Simulation summary

According to r²SCAN+D4, SbTe2Se6 (C2/m, #12) has an E_f of -0.05 eV/atom.